Compound & Case & Theory & Remark & ¹⁷⁷Hf A-tensor eigenvalue of smallest magnitude [MHz] & Intermediate-magnitude principal value of the ¹⁷⁷Hf hyperfine tensor [MHz] & Hafnium-177 hyperfine interaction tensor eigenvalue farthest from zero [MHz] \\
\hline
monoclinic hafnium oxide & Ag interstitial, charge 0, spin 1/2, about C1 symmetry, nucleus: Hf with 7 O at 2.03 to 2.30 Å, 4.36 Å from the atom with the most spin & HSE06 & hardly checked against measurements for such a metal; this charge is never the stable one; the orbital term is left out, and may be large; the isotropic part lacks core polarization & 36.6 & 37.3 & 40.1 \\